Calculated properties

r²SCAN with independent particles and HSE06's gap predicts that ZnAgYP<sub>2</sub> (space group No. 156) (gap: HSE06, wavelength: 589, thickness: 500) has an electronic permittivity by independent particles of 13.35.
r²SCAN+rVV10 with independent particles and r²SCAN+rVV10's gap predicts that BiBa<sub>2</sub>Br (space group No. 166) (gap: own, wavelength: 2000, thickness: 500) has an electronic permittivity by independent particles of 7.51.
r²SCAN with independent particles and HSE06's gap predicts that AlInCs<sub>2</sub>F<sub>6</sub> (space group No. 225) (gap: HSE06, wavelength: 193, thickness: 500) has an electronic permittivity by independent particles of 2.69.